Calculated properties

With r²SCAN+rVV10 with HSE06 band edges, we obtain for a vacant selenium site (Va_Se) in RbAgSe₄ (rubidium silver selenide) (space group P2₁2₁2₁) (site 4a: 0.13 0.68 0.62) (remark: further charges may be stable) a zero-phonon transition energy for hole capture by the q = -1 defect of 1.48 eV, an E_rel (h⁺ capture at q = -1) of 0.81 eV, a mean phonon energy Eph for capture of a hole by the -1 charge state of 9 meV, a lower bound on the electron–phonon coupling strength (Huang–Rhys S) for hole capture at defect charge -1 of 94.6, a classical barrier ΔEb for non-radiative hole capture in the -1 charge state of 0.14 eV and a vertical emission energy for radiative hole capture by the -1 state of 0.67 eV.
With r²SCAN+rVV10 with HSE06 band edges, we obtain for a tellurium atom occupying an antimony lattice site (Te_Sb) in RbSb₂ (rubidium antimonide) (space group C2/m) (Wyckoff site 4i, x = 0.43, y = 0, z = 0.18) a zero-phonon transition energy for hole capture by the q = -1 defect of 0.45 eV, an E_rel (h⁺ capture at q = -1) of 0.32 eV, a mean phonon energy Eph for capture of a hole by the -1 charge state of 5 meV, a lower bound on the electron–phonon coupling strength (Huang–Rhys S) for hole capture at defect charge -1 of 61.3 and a classical barrier ΔEb for non-radiative hole capture in the -1 charge state of 0.01 eV.